SnZnCs2Se4 (I-42m) was studied in LDA, where its average electron effective mass equals 0.45 mₑ. SnBi4SiO10 (Cm) was studied in SCAN, where its average electron effective mass equals 0.68 mₑ.